DFT results

amorphous InGaZnO4 of low density (5.53 g/cm³), O atom (bonded to 2 In, 1 Ga and 1 Zn; 3.60 Å from the defect) at interstitial H (charge +1; as a hydroxyl; nearest metals Zn at 2.3 Å, Zn at 2.4 Å, In at 2.5 Å, Ga at 2.7 Å and Ga at 3.4 Å) by r2SCAN (remark: such values missed their lab check; a learned potential made the glass; the sign means little, as η is near 1) -> C_Q(¹⁷O) 2.62 MHz, asymmetry parameter η of the electric field gradient tensor 0.93